Q: What does r2SCAN meta-GGA give for Cu2 Hf1 (110) (space group I4/mmm) (4.6 Å thick film)?
A: The mean nearest-neighbour (NN) spacing is 2.561 Å, the separation of the film's two opposite outermost atomic planes is 2.377 Å and the shortest nearest-neighbor distance is 2.512 Å.

Q: What does r2SCAN meta-GGA give for the (100) surface of Ti3PdAl2 (space group Cmmm) (9.5 Å film)?
A: The mean nearest-neighbour (NN) spacing is 2.670 Å, the separation of the film's two opposite outermost atomic planes is 7.643 Å and the shortest nearest-neighbor distance is 2.559 Å.

Task: estimate the r2SCAN meta-GGA result for the (101) surface of NiCu4Al5 (space group P4/mmm) (5.8 Å film).
Answer: mean nearest-neighbour (NN) spacing 2.465 Å, separation of the film's two opposite outermost atomic planes 5.197 Å and shortest nearest-neighbor distance 2.379 Å

Task: estimate the r2SCAN meta-GGA result for Au1 Pt3 Sb8 (0001) (space group R-3) (11.3 Å thick film).
Answer: mean nearest-neighbour (NN) spacing 2.663 Å, separation of the film's two opposite outermost atomic planes 9.967 Å and shortest nearest-neighbor distance 2.606 Å